DFT results

According to DFT-PBEsol, Ag₄Cu₅Sn₂Sb [Cm] (ε_biax = -1.5% in the (001) plane) has a calculated energy gap of 0.00 eV. At the DFT-PBE level, Rb₂MnTe₂ [Ibam] shows a calculated energy gap of 0.95 eV. At the DFT-PBE level, half-Heusler ZrPdSn (ε_biax = -1.5% in the (111) plane) shows a unit-cell edge length a of 6.353 Å, a ρ of 8.201 g/cm³, an average nearest-neighbour interatomic distance of 2.739 Å, a shortest Sn nearest-neighbour distance of 2.742 Å, a longest Sn–X distance (X = first-shell neighbor) of 2.778 Å and an out-of-plane strain normal to (111) of 1.173 %. In the lab, unstrained ZrPdSn (AgAsMg type, F-43m) shows a = 6.321 Å (powder) and a density of 8.32 g/cm³ (powder, X-ray density). At the rVV10 level, W₂Nb₃ [Fmmm] shows a density of states N(E) averaged over approximately EF ± 0.2 eV of 0.841 states/eV per atom. According to DFT-r2SCAN, Pt5PdGe2Si [Amm2] (-1.5% uniaxial strain along [010]) has a longest Pt–X distance (X = first-shell neighbor) of 2.948 Å and an avg. transverse strain εT of 0.668 %. At the WC level, BaSrHfTiO₆ [F4̄3m] (ε_biax = -2.25% in the (001) plane) shows an elastic strain energy of 17.80 meV/atom and an average in-plane normal stress (+ tensile, − compressive) of -9.825 GPa. At the DFT-PBE level, Ba₂ZnSeO₆ [Fm3̄m] (constrained to the Ba₂ZnTeO₆ lattice) shows an average nearest-neighbour interatomic distance of 2.136 Å and a Se-site bond length averaged over the 6 nearest neighbours of 1.896 Å. According to DFT-PBEsol, SrPdZnGe2 [I-4m2] has an atomic volume of 19.4 Å^3/atom.